amorphous In-Ga-Zn-O (In:Ga:Zn = 2:3:1), O atom (neighbours Ga at 1.84 Å (which has 5 O), Ga at 1.85 Å (4 O), In at 2.07 Å (6 O)), melt-quench model no. 6, without defects, 1 eV smearing, energy calibration from the experimental ZnO peak position | r2SCAN with half a core hole (remark: such values missed their lab check; a learned potential made the glass) | rising-edge energy at 0.25 Mb in the O K-edge absorption spectrum 532.43 eV | centroid energy of the O K-edge absorption spectrum between 528 and 548 eV 539.16 eV | photon energy of the 1st of 2 absorption maxima at the oxygen K edge 538.5 eV | hν at the 2nd of 2 O K-edge absorption maxima 541.5 eV
amorphous In-Ga-Zn-O (In:Ga:Zn = 3:2:1), O atom (neighbours Ga at 1.81 Å (which has 4 O), Ga at 1.85 Å (4 O), Zn at 1.96 Å (4 O)), melt-quench model no. 7, without defects, 1 eV smearing, energy calibration from the experimental ZnO peak position | LAK with a full core hole on r2SCAN geometries (remark: such values missed their lab check; a learned potential made the glass) | rising-edge energy at 0.25 Mb in the O K-edge absorption spectrum 532.63 eV | centroid energy of the O K-edge absorption spectrum between 528 and 548 eV 538.83 eV | photon energy of the 1st of 2 absorption maxima at the oxygen K edge 536.5 eV | hν at the 2nd of 2 O K-edge absorption maxima 544.5 eV
amorphous In-Ga-Zn-O (In:Ga:Zn = 2:2:1), O atom (neighbours Ga at 1.96 Å (which has 4 O), Zn at 2.01 Å (4 O), Zn at 2.09 Å (4 O), In at 2.14 Å (5 O)), melt-quench model no. 5, without defects, 1 eV smearing, energy calibration from the experimental ZnO peak position | r2SCAN with half a core hole (remark: such values missed their lab check; a learned potential made the glass) | rising-edge energy at 0.25 Mb in the O K-edge absorption spectrum 532.47 eV | centroid energy of the O K-edge absorption spectrum between 528 and 548 eV 538.45 eV | photon energy of the 1st of 3 absorption maxima at the oxygen K edge 535.0 eV | hν at the 2nd of 3 O K-edge absorption maxima 537.6 eV | photon energy at the 3rd of 3 O K-edge absorption maxima 543.6 eV
amorphous indium zinc oxide with an atomic In:Zn ratio of 1:5, O atom (of a hydroxyl; neighbours Zn at 1.99 Å (which has 4 O), Zn at 2.00 Å (4 O), Zn at 2.08 Å (4 O); H at 0.977 Å; 0.98 Å from the defect) at interstitial H (charge +1; as a hydroxyl; nearest metals Zn at 2.5 Å, Zn at 2.5 Å, Zn at 2.5 Å, Zn at 2.6 Å and Zn at 2.7 Å), 1 eV broadening applied, energy calibrant: measured ZnO peak | r2SCAN with a full core hole (remark: such values missed their lab check; a learned potential made the glass) | rising-edge energy at 0.25 Mb in the O K-edge absorption spectrum 533.83 eV | centroid energy of the O K-edge absorption spectrum between 528 and 548 eV 539.56 eV | photon energy of the 1st of 4 absorption maxima at the oxygen K edge 536.8 eV | hν at the 2nd of 4 O K-edge absorption maxima 539.1 eV | photon energy at the 3rd of 4 O K-edge absorption maxima 544.0 eV | location of the 4th of 4 maxima in the O K-edge absorption cross-section 547.4 eV
amorphous indium gallium oxide with an atomic In:Ga ratio of 1:5, O atom (of a hydroxyl; neighbours Ga at 1.88 Å (which has 5 O), Ga at 1.88 Å (4 O); H at 0.971 Å; 0.97 Å from the defect) at interstitial H (charge +1; as a hydroxyl; nearest metals Ga at 2.4 Å, Ga at 2.5 Å, Ga at 2.7 Å, Ga at 2.7 Å and In at 3.5 Å), 1 eV broadening applied, energy calibrant: measured ZnO peak | r2SCAN with a full core hole (remark: such values missed their lab check; a learned potential made the glass; includes a lasting rearrangement of the glass) | rising-edge energy at 0.25 Mb in the O K-edge absorption spectrum 534.88 eV | centroid energy of the O K-edge absorption spectrum between 528 and 548 eV 539.69 eV | energy of the sole O K-edge XANES peak 538.3 eV
amorphous gallium zinc oxide with an atomic Ga:Zn ratio of 1:2, O atom (neighbours Ga at 1.83 Å (which has 4 O), Ga at 1.99 Å (5 O), Zn at 2.05 Å (4 O), Zn at 2.43 Å (5 O)), melt-quench model no. 6, without defects, 1 eV smearing, energy calibration from the experimental ZnO peak position | LAK with a full core hole on r2SCAN geometries (remark: such values missed their lab check; a learned potential made the glass) | rising-edge energy at 0.25 Mb in the O K-edge absorption spectrum 532.04 eV | centroid energy of the O K-edge absorption spectrum between 528 and 548 eV 538.64 eV | photon energy of the 1st of 2 absorption maxima at the oxygen K edge 535.4 eV | hν at the 2nd of 2 O K-edge absorption maxima 542.3 eV
amorphous gallium zinc oxide with an atomic Ga:Zn ratio of 1:5, O atom (neighbours Zn at 1.90 Å (which has 4 O), Zn at 1.96 Å (4 O), Zn at 1.97 Å (4 O), Zn at 2.03 Å (4 O)), melt-quench model no. 4, without defects, 1 eV smearing, energy calibration from the experimental ZnO peak position | LAK with a full core hole on r2SCAN geometries (remark: such values missed their lab check; a learned potential made the glass) | rising-edge energy at 0.25 Mb in the O K-edge absorption spectrum 531.87 eV | centroid energy of the O K-edge absorption spectrum between 528 and 548 eV 538.73 eV | photon energy of the 1st of 3 absorption maxima at the oxygen K edge 534.2 eV | hν at the 2nd of 3 O K-edge absorption maxima 536.3 eV | photon energy at the 3rd of 3 O K-edge absorption maxima 538.4 eV
amorphous Ga-Zn oxide (Ga:Zn = 2:1), O atom (neighbours Ga at 1.88 Å (which has 5 O), Zn at 1.98 Å (6 O), Ga at 1.99 Å (5 O), Zn at 2.13 Å (5 O)), defect-free, quenched sample 3, 1 eV broadening, energy scale calibrated to ZnO's measured peak | r2SCAN with a full core hole (remark: such values missed their lab check; a learned potential made the glass) | rising-edge energy at 0.25 Mb in the O K-edge absorption spectrum 532.46 eV | centroid energy of the O K-edge absorption spectrum between 528 and 548 eV 539.08 eV | photon energy of the 1st of 3 absorption maxima at the oxygen K edge 534.3 eV | hν at the 2nd of 3 O K-edge absorption maxima 541.8 eV | photon energy at the 3rd of 3 O K-edge absorption maxima 546.7 eV
amorphous In-Ga-Zn-O (In:Ga:Zn = 1:3:6), mean spectrum of 8 random O atoms, melt-quench model no. 8, without defects, 1 eV smearing, energy calibration from the experimental ZnO peak position | LAK with a full core hole on r2SCAN geometries (remark: such values missed their lab check; a learned potential made the glass) | rising-edge energy at 0.25 Mb in the O K-edge absorption spectrum 532.04 eV | centroid energy of the O K-edge absorption spectrum between 528 and 548 eV 538.52 eV | energy of the sole O K-edge XANES peak 534.8 eV
amorphous In-Ga-Zn-O (In:Ga:Zn = 1:4:1), O atom (neighbours Ga at 1.87 Å (which has 4 O), Zn at 1.89 Å (4 O), Ga at 1.90 Å (5 O)), melt-quench model no. 5, without defects, 1 eV smearing, energy calibration from the experimental ZnO peak position | r2SCAN with half a core hole (remark: such values missed their lab check; a learned potential made the glass) | rising-edge energy at 0.25 Mb in the O K-edge absorption spectrum 532.72 eV | centroid energy of the O K-edge absorption spectrum between 528 and 548 eV 539.22 eV | energy of the sole O K-edge XANES peak 534.8 eV
amorphous In-Ga-Zn-O (In:Ga:Zn = 1:3:2), O atom (of a hydroxyl; neighbours Zn at 2.03 Å (which has 4 O), In at 2.22 Å (5 O), Ga at 2.27 Å (5 O); H at 0.975 Å; 0.98 Å from the defect) at interstitial H (charge +1; as a hydroxyl; nearest metals Zn at 2.2 Å, Zn at 2.4 Å, In at 2.6 Å, Zn at 2.6 Å and Ga at 2.9 Å), 1 eV broadening applied, energy calibrant: measured ZnO peak | LAK with a full core hole on r2SCAN geometries (remark: such values missed their lab check; a learned potential made the glass) | rising-edge energy at 0.25 Mb in the O K-edge absorption spectrum 533.33 eV | centroid energy of the O K-edge absorption spectrum between 528 and 548 eV 539.44 eV | photon energy of the 1st of 2 absorption maxima at the oxygen K edge 534.8 eV | hν at the 2nd of 2 O K-edge absorption maxima 538.8 eV
amorphous indium gallium oxide with an atomic In:Ga ratio of 2:1, O atom (neighbours Ga at 1.89 Å (which has 4 O), Ga at 1.89 Å (4 O), In at 2.27 Å (5 O), In at 2.47 Å (6 O)), melt-quench model no. 1, without defects, 1 eV smearing, energy calibration from the experimental ZnO peak position | r2SCAN with a full core hole (remark: such values missed their lab check; a learned potential made the glass) | rising-edge energy at 0.25 Mb in the O K-edge absorption spectrum 532.78 eV | centroid energy of the O K-edge absorption spectrum between 528 and 548 eV 538.14 eV | photon energy of the 1st of 3 absorption maxima at the oxygen K edge 534.5 eV | hν at the 2nd of 3 O K-edge absorption maxima 536.7 eV | photon energy at the 3rd of 3 O K-edge absorption maxima 544.5 eV